compound	system	theory	remark	result
(110) superlattice composed of the perovskites SrTiO3 and SrZrO3	3 and 1 cation planes in turn, stress-free, space group P21, pseudocubic axes a ≤ b	LDA	not checked against measurements	lattice parameter a 3.881 angstrom; b 3.937 angstrom; unit-cell dimension c 3.914 angstrom; volume per f.u. 59.81 Å³; average cation–anion–cation bond angle between linked octahedra 165.6 deg; maximum lattice angle deviation from 90° 0.1 deg
interstitial O near the a-HfO2/a-InGa3Zn2O8 interface	3.4 Å into the amorphous HfO2 from interface 2, bonded to 2 Hf + 1 O at charge +2, bonded to 3 Hf at charge -2	r²SCAN	one site in one model; shallow levels aren't counted; includes a wider rearrangement of the stack; the defect moves or rebonds away from this site; its depth differs with its charge	energetically favored charge state with the Fermi level at the top of the valence band of amorphous InGa3Zn2O8 1 e; thermodynamically stable charge state for E_F at the a-InGa3Zn2O8 CBM -2 e
amorphous indium gallium zinc oxide with an atomic ratio of In:Ga:Zn = 1:3:6	O atom (bonded to 1 Ga and 2 Zn; 3.31 Å from the defect) at an O vacancy with one H 4.2 Å away (charge -1; as H on metal; the missing O was bonded to 1 Ga and 3 Zn; the metals nearest to the vacant site are Zn at 1.4 Å, Zn at 1.4 Å, Zn at 1.6 Å, Zn at 3.4 Å and Zn at 3.4 Å)	r²SCAN	such values missed their lab check; a learned potential made the glass; metals trap two of the electrons, and in HSE06 such forms are almost never as stable as charge +1	electric quadrupole coupling constant C_Q of the O-17 nucleus 5.32 MHz; η (EFG) 0.40
the gas-phase silylation SnCl2 + Si2Cl6 → Sn(SiCl3)Cl + SiCl4	-	transition-state theory with Eckart tunneling on CCSD(T)//ωB97X-D3(BJ)	not checked against measurements; its basis overbinds saddles with such heavy atoms, so the barrier is probably too low	common logarithm of the high-pressure limiting rate coefficient in cm³ molecule⁻¹ s⁻¹ at 100 °C -34.8; common logarithm of the high-pressure limiting rate coefficient in cm³ molecule⁻¹ s⁻¹ at 200 °C -30.7; common logarithm of the high-pressure limiting rate coefficient in cm³ molecule⁻¹ s⁻¹ at 300 °C -28.0; common logarithm of the high-pressure limiting rate coefficient in cm³ molecule⁻¹ s⁻¹ at 400 °C -26.1